Computed values

## orthorhombic MnFePd₂ in No. 47
DFT-r2SCAN results
remark: doubtful: it includes the strain energy of another functional's geometry
energy of formation: -0.3 eV/atom

## GeInSbTe₄, atomically thin sheet, fixed GeBiSbTe₄ cell
DFT-PBE results
remark: doubtful
work function: 4.4 eV